First-principles data

Task: estimate the r²SCAN+D4 result for AgBiS2 (R-3m).
Answer: magnetization M 0.00 μB/atom

Task: estimate the r²SCAN result for orthorhombic GaPt2Fe7 (Cmmm, No. 65).
Answer: volume 12.9 A^3/atom